ordered BiSe₀.₅S₁.₅ (space group Cm, #8) by HSE06+D3 -> ΔE_mix vs. C2/m BiSe₂ and C2/m BiS₂ 5.772 meV atom⁻¹